1. CH2CH2OH adsorbed on Ru(0001) precovered with 1.3 dmpd per nm², 1.59 nm² cell, dmpd: 2,4-dimethylpentadienyl: RPBE//rev-vdW-DF2 (remark: the same calculation in rev-vdW-DF2 missed its lab check on clean surfaces; the clean surface's cell may differ in width) change in adsorption energy from the clean surface (positive if weaker) 0.18 eV